LDA run on ordered Mo0.125W0.875 (space group P4/mmm) finished: theoretical electronic band gap = 0.0 eV